Calculations on the etch step (*O)SiF3 + HF(g) → *OH + SiF4(g) (HF breaking the last Si-O back bond; once the site has reacted with 2 HF) on α-SiO2 (quartz) (10-10) with 7.6 vicinal Si–OH per nm² (1.31 nm² cell) with transition-state theory on HSE06-D3(BJ)//r2SCAN+rVV10 with a ωB97M-V cluster correction (remark: r2SCAN+rVV10 missed its lab check on barriers) yield a decadic logarithm of the barrier-crossing frequency per vacant site in s⁻¹ from the gas at 1 Torr and 25 °C of -10.9, a decadic logarithm of the barrier-crossing frequency per vacant site in s⁻¹ from the gas at 1 Torr and 250 °C of -5.4, a decadic logarithm of the barrier-crossing frequency per vacant site in s⁻¹ from the gas at 1 Torr and 600 °C of -2.4, a log10 of the elementary-step rate constant in s⁻¹ from the adsorbed state at T = 25 °C of -9.4, a log10 of the elementary-step rate constant in s⁻¹ from the adsorbed state at T = 250 °C of -0.1 and a log10 of the elementary-step rate constant in s⁻¹ from the adsorbed state at T = 600 °C of 4.8.
With transition-state theory on RPBE//r2SCAN+rVV10, we obtain for the etch step (*Ge)3GeH + NF2(g) → (*Ge)3Ge• + NHF2(g) (NF2• taking H) on Ge(111) with a single hydrogen atom chemisorbed on each first-layer germanium atom (1.25 nm² cell) (remark: r2SCAN+rVV10 missed its lab check on barriers; semilocal DFT tends to lower or remove radicals' barriers) a decadic logarithm of the barrier-crossing frequency per vacant site in s⁻¹ from the gas at 1 Torr and 25 °C of -3.4, a decadic logarithm of the barrier-crossing frequency per vacant site in s⁻¹ from the gas at 1 Torr and 250 °C of -0.8 and a decadic logarithm of the barrier-crossing frequency per vacant site in s⁻¹ from the gas at 1 Torr and 600 °C of 0.8.